Simulation summary

free-standing (0001) La$_{2}$O$_{3}$ slab (hexagonal, P-3m1) comprising 4 cation layers, indexed on a 3.9 × 3.9 × 6.1 Å cell, 2×2 cell, with 1 H2O taken up on each face per 53 Å² cell | HSE06 on r2SCAN+rVV10 geometries (remark: not checked against measurements; it may have no barrier to the lower form; only metastable) | energy relative to bulk hexagonal (P-3m1) phase and free H$_{2}$O at 0 K: 198.0 meV per cation